First-principles data

Task: estimate the DFT-r2SCAN result for gamma-disilver tungstate (Fd-3m).
Answer: Ag 4d orbital occupancy per atom 9.9, VBM-referenced center of mass of the occupied Ag 4d partial DOS -1.45 eV, W 5d orbital occupancy per atom 3.2, VBM-referenced center of mass of the occupied W 5d partial DOS -4.86 eV, O 2p orbital occupancy per atom 4.9 and VBM-referenced center of mass of the occupied O 2p partial DOS -3.52 eV

Task: estimate the DFT-r2SCAN result for Ir$_{4}$Ru$_{5}$Nb$_{4}$ (I4/m).
Answer: Nb 4d orbital occupancy per atom 4.1, Nb 4d-band center vs. E$_{F}$ (occupied states) -3.01 eV, Ru 4d orbital occupancy per atom 7.2, Ru 4d-band center vs. E$_{F}$ (occupied states) -2.81 eV, Ir 5d orbital occupancy per atom 7.9 and Ir 5d-band center vs. E$_{F}$ (occupied states) -3.39 eV

Task: estimate the r²SCAN+rVV10 result for Y$_{6}$C$_{2}$O (C2/m).
Answer: Y 4d orbital occupancy per atom 1.9, Y 4d-band center vs. E$_{F}$ (occupied states) -1.85 eV, C 2p orbital occupancy per atom 3.3, C 2p-band center vs. E$_{F}$ (occupied states) -2.25 eV, O 2p orbital occupancy per atom 4.9 and O 2p-band center vs. E$_{F}$ (occupied states) -5.85 eV

Task: estimate the DFT-r2SCAN result for In$_{4}$NiMg (Cmcm).
Answer: Ni 3d orbital occupancy per atom 9.0, Ni 3d-band center vs. E$_{F}$ (occupied states) -1.82 eV, In 5s orbital occupancy per atom 1.2, In 5s-band center vs. E$_{F}$ (occupied states) -5.67 eV, In 5p orbital occupancy per atom 2.2 and In 5p-band center vs. E$_{F}$ (occupied states) -3.52 eV